CsRbReO4 in I-4 was studied in r2SCAN+rVV10, where its calculated smallest direct gap equals 1.28 eV and its calculated E_g^SOC equals 1.19 eV.
Within r2SCAN, Nb₂RhTe₄ in C2/m is found to have a wavelength at the reflectance minimum of 650 nm and a reflectance at the dip of 43 %.
Sc₅AgGa₂ in I4/mcm was studied in r2SCAN, where its enthalpy of formation equals -0.44 eV/atom.
Ba3CaIrO6 in R-3c was studied in r2SCAN shifted to the HSE06 gap, where its static index of refraction (electronic only) equals 2.25, its ε_inf equals 5.04, its index of refraction n for 589 nm light equals 1.79, its birefringence Δn at long wavelengths equals 0.199, its Δn(589 nm) equals 0.326 and its direct optical absorption onset E_onset at 1 μm⁻¹ equals 1.53 eV.